We ran r²SCAN+rVV10//rev-vdW-DF2 on CHOH adsorbed on the Si-terminated CoSi2(111) surface (remark: the same calculation in rev-vdW-DF2 missed its lab check) and found that its ΔEf (vs. CH4(g), H2O(g), H2(g)) is 1.60 eV.